Computed values

formula	symmetry	functional	remark	formation energy per atom [eV per atom]	observed
Rh$_{3}$Sn	#194	AM05	-	-0.28	-
SrLaNS	#160	WC	doubtful: it includes the strain energy of another functional's geometry	-1.89	-
CHf3N3W	#38	PBEsol	-	-1.27	-
RbSc$_{2}$F$_{7}$	#65	MS0	-	-3.87	-
Li$_{2}$Be$_{2}$PSb	#99	PBEsol	-	-0.37	-
Ir2GaAl	P4/mmm	r2SCAN	-	-0.75	-
Zr$_{2}$Pt$_{2}$GeSn	#160	PBEsol	-	-1.04	-
Sn$_{7}$C	#8	rVV10	doubtful: it includes the strain energy of another functional's geometry	0.43	-
YSF	#62	r2SCAN	-	-3.35	-
Li$_{2}$TiCl$_{6}$	#148	rev-vdW-DF2	-	-1.89	-
ZnCd$_{2}$O$_{3}$	#9	LDA	-	-1.41	-
SrZn2GaSi	I4mm	r2SCAN	-	-0.40	-
NiWF6	R-3	rVV10	doubtful: it includes the strain energy of another functional's geometry	-2.26	-
ZnAs$_{2}$	#33	SCAN+rVV10	-	-0.16	ZnAs2 (P21/c): formation enthalpy -41.8 kJ/mol (single crystal, 298.15 K)
MoCoAl$_{5}$	#123	optB86b-vdW	-	-0.27	-
InAl$_{4}$As$_{4}$Bi	#160	PET-MAD-S 1.6+D3(BJ) (machine-learned potential)	-	-0.38	-